ordered Hf$_{0.5}$Zr$_{0.5}$O$_{2}$ in Pc, monoclinic, point defect $\mathrm{Cr_{Hf}}$, polar orthorhombic phase, Hf and Zr in alternate (001) planes, charge -1, spin 3/2, about C1 symmetry, nucleus: Zr with 7 O at 2.04 to 2.27 Å, 3.36 Å from the atom with the most spin / PBEsol on HSE06 geometries / Voronoi spin population of the atom 0.003 electrons
alpha-Ge, $\mathrm{O_{i}}$–$\mathrm{N_{Ge}}$ center, at the measured lattice, charge 0, spin 1/2, about C1 symmetry, nucleus: Ge with 4 Ge at 2.45 Å, 4.03 Å from the atom with the most spin, the lower in isotropic coupling's size of 2 such / r2SCAN on HSE06 geometries / Voronoi spin population of the atom 0.037 electrons
3C-SiC, point defect $\mathrm{Ru_{Si}}$, 3C polytype, charge +1, spin 1/2, about D2d symmetry, nucleus: Si with 4 C at 1.88 to 1.89 Å, 5.35 Å from the atom with the most spin, mean of 4 alike / HSE06 / Voronoi spin population of the atom 0.001 electrons
hexagonal La2O3 in P-3m1, vacancy of O next to interstitial H, charge -3, spin 1, on the O site with 4 La at a mean 2.39 Å, about C3v symmetry, nucleus: La with 6 O at 2.41 to 2.87 Å, 3.71 Å from the atom with the most spin / PBEsol on HSE06 geometries (remark: not fully relaxed) / Voronoi spin population of the atom 0.156 electrons
m-HfO$_{2}$, $\mathrm{Sc_{Hf}}$–$\mathrm{N_{O}}$ center, charge -1, spin 1/2, on the O site with 4 Hf at a mean 2.20 Å, about C1 symmetry, nucleus: Sc with 6 O at 2.02 to 2.24 Å and 1 N at 2.53 Å, part of the defect, 2.53 Å from the atom with the most spin / r2SCAN on HSE06 geometries (remark: this charge is never the stable one) / Voronoi spin population of the atom 0.025 electrons
c-Si, $\mathrm{Sn_{Si}}$–$\mathrm{Au_{Si}}$ center, charge 0, spin 1/2, about Cs symmetry, nucleus: Si with 4 Si at 2.35 to 2.37 Å, 2.36 Å from the atom with the most spin, mean of 2 alike / DD-PBE0 on HSE06 geometries / Voronoi spin population of the atom 0.037 electrons
bixbyite In$_{2}$O$_{3}$ in Ia-3, cubic, point defect $\mathrm{Be_{In}}$, charge +1, spin 1, on the In site with 6 O at a mean 2.19 Å, about C1 symmetry, nucleus: In with 6 O at 2.14 to 2.32 Å, 2.24 Å from the atom with the most spin / PBEsol on HSE06 geometries (remark: a lower, rearranged state exists) / Voronoi spin population of the atom -0.005 electrons
alpha-Al$_{2}$O$_{3}$, point defect $\mathrm{Ta_{Al}}$, charge -3, spin 1/2, about C1 symmetry, nucleus: Ta with 6 O at 2.10 to 2.24 Å, part of the defect and with the most spin / PBEsol on HSE06 geometries (remark: this charge is never the stable one) / Voronoi spin population of the atom 0.592 electrons
monoclinic ZrO$_{2}$ in P2$_{1}$/c, monoclinic, point defect $\mathrm{Mn_{Zr}}$, charge -2, spin 5/2, about C1 symmetry, nucleus: Zr with 7 O at 1.97 to 2.33 Å, 3.85 Å from the atom with the most spin / HSE06 / Voronoi spin population of the atom 0.011 electrons / spin-up minus spin-down s occupation in the atom's PAW sphere 0.002 electrons / d contribution to the site's PAW-sphere spin magnetisation 0.008 electrons
zinc blende InP, $\mathrm{Vac_{P}}$–$\mathrm{Si_{In}}$ center, charge +1, spin 1/2, about Cs symmetry, nucleus: Si with 3 P at 2.28 Å, part of the defect and with the most spin / r2SCAN on HSE06 geometries / Voronoi spin population of the atom 0.515 electrons
zinc-blende SiGe in F-43m, Co on Si's site, an ordered alloy, charge 0, spin 1/2, about C3v symmetry, nucleus: Si with 4 Ge at 2.39 to 2.40 Å, 3.92 Å from the atom with the most spin, mean of 3 alike / r2SCAN on HSE06 geometries (remark: may be spin-contaminated) / Voronoi spin population of the atom 0.004 electrons
ZrSiO4 in I41/amd, vacancy of Zr, charge -1, spin 1/2, about C1 symmetry, nucleus: Si with 4 O at 1.58 to 1.66 Å, 3.25 Å from the atom with the most spin / PBEsol on HSE06 geometries (remark: this charge is never the stable one; the state is in doubt) / Voronoi spin population of the atom -0.001 electrons
beta-Si$_{3}$N$_{4}$ in P6$_{3}$/m, hexagonal, $\mathrm{Si_{N}}$–$\mathrm{Hf_{Si}}$ center, charge -2, spin 1/2, on the N site with 3 Si at a mean 1.74 Å, about C1 symmetry, nucleus: Si with 3 N at 1.78 to 1.83 Å and 1 Si at 2.39 Å, 2.39 Å from the atom with the most spin / PBEsol on HSE06 geometries / Voronoi spin population of the atom 0.153 electrons
zinc-blende GaAs in F-43m, N on As's site next to interstitial H, charge 0, spin 1/2, about C3v symmetry, nucleus: Ga with 4 As at 2.44 to 2.45 Å, 3.9 Å from the atom with the most spin, mean of 3 alike / HSE06 / Voronoi spin population of the atom 0.026 electrons / spin-up minus spin-down s occupation in the atom's PAW sphere 0.008 electrons / net p-electron spin within the atom's projector augmented-wave sphere 0.011 electrons / d contribution to the site's PAW-sphere spin magnetisation 0.004 electrons
zinc blende BN, substitutional vanadium on the B site, charge -1, spin 3/2, about C3v symmetry, nucleus: V with 4 N at 1.85 to 1.86 Å, part of the defect and with the most spin / HSE06 / Voronoi spin population of the atom 2.245 electrons / spin-up minus spin-down s occupation in the atom's PAW sphere 0.018 electrons / net p-electron spin within the atom's projector augmented-wave sphere 0.047 electrons / d contribution to the site's PAW-sphere spin magnetisation 2.201 electrons
cubic GaP, point defect $\mathrm{Sn_{P}}$, charge +1, spin 1, about C3v symmetry, nucleus: P with 4 Ga at 2.35 to 2.36 Å, 7.72 Å from the atom with the most spin, mean of 6 alike / r2SCAN on HSE06 geometries (remark: the ground state is unsure) / Voronoi spin population of the atom 0.024 electrons
tetragonal rutile SnO$_{2}$, $\mathrm{Ta_{Sn}}$–$\mathrm{Ga_{Sn}}$ center, charge +1, spin 1/2, about Cs symmetry, nucleus: Sn with 6 O at 2.05 to 2.09 Å, 4.86 Å from the atom with the most spin, mean of 2 alike / PBEsol on HSE06 geometries / Voronoi spin population of the atom -0.001 electrons
cubic C in Fd-3m, cubic, point defect $\mathrm{Co_{C}}$, charge 0, spin 1/2, about C2v symmetry, nucleus: C with 4 C at 1.52 to 1.55 Å, 3.91 Å from the atom with the most spin, mean of 2 alike / r2SCAN on HSE06 geometries / Voronoi spin population of the atom 0.025 electrons
rutile TiO$_{2}$ in P4$_{2}$/mnm, tetragonal, point defect $\mathrm{Ni_{Ti}}$, charge +1, spin 1/2, about C1 symmetry, nucleus: Ti with 6 O at 1.80 to 2.19 Å, 2.19 Å from the atom with the most spin / DD-PBE0 on HSE06 geometries (remark: this charge is never the stable one; the ground state is unsure) / Voronoi spin population of the atom -0.015 electrons
zircon-type HfSiO$_{4}$, $\mathrm{Vac_{Hf}}$–$\mathrm{Si_{Hf}}$ center, charge 0, spin 1, about C1 symmetry, nucleus: Si with 4 O at 1.59 to 1.67 Å, part of the defect, 3.97 Å from the atom with the most spin / HSE06 / Voronoi spin population of the atom 0.000 electrons
wurtzite GaN in P63mc, As on N's site next to Mn on Ga's site, charge +1, spin 3/2, about Cs symmetry, nucleus: Ga with 4 N at 1.93 to 1.95 Å, 3.29 Å from the atom with the most spin, mean of 2 alike / HSE06 / Voronoi spin population of the atom 0.011 electrons / spin-up minus spin-down s occupation in the atom's PAW sphere 0.004 electrons / net p-electron spin within the atom's projector augmented-wave sphere 0.006 electrons / d contribution to the site's PAW-sphere spin magnetisation 0.002 electrons
α-quartz SiO$_{2}$, $\mathrm{O_{i}}$–$\mathrm{Zr_{Si}}$ center, charge -1, spin 1/2, about C1 symmetry, nucleus: Si with 5 O at 1.66 to 1.79 Å, 1.79 Å from the atom with the most spin / DD-PBE0 on HSE06 geometries / Voronoi spin population of the atom -0.016 electrons
wurtzite AlN in P6$_{3}$mc, hexagonal, point defect $\mathrm{Cd_{Al}}$, charge +1, spin 1, about C1 symmetry, nucleus: Cd with 4 N at 2.08 to 2.23 Å, part of the defect, 2.2 Å from the atom with the most spin / r2SCAN on HSE06 geometries / Voronoi spin population of the atom 0.108 electrons
cubic Y$_{2}$O$_{3}$ in Ia-3, cubic, $\mathrm{O_{i}}$–$\mathrm{Zr_{Y}}$ center, charge 0, spin 1/2, on the Y site with 6 O at a mean 2.28 Å, about C1 symmetry, nucleus: Y with 7 O at 2.23 to 2.52 Å, 2.52 Å from the atom with the most spin / HSE06 (remark: this charge is never the stable one) / Voronoi spin population of the atom 0.005 electrons / net p-electron spin within the atom's projector augmented-wave sphere 0.004 electrons / d contribution to the site's PAW-sphere spin magnetisation 0.004 electrons / f-orbital spin population in the atom's PAW sphere 0.002 electrons